Computed values

compound; case; theory; remark; solution energy (taking up bixbyite Dy2O3 and giving off rutile TiO2) [eV per Dy]; doping-induced shift of the dopant-side vacuum level relative to the far-side vacuum level [eV]
freestanding anatase-phase (I41/amd) TiO2 nanosheet with (101) faces and 6 cation layers; 2×1 cell, bare, 2 Dy_Ti + 1 V_O per 39 Å² cell, dopants in the second cation layer; r2SCAN+rVV10; not checked against measurements; 0.816; -0.44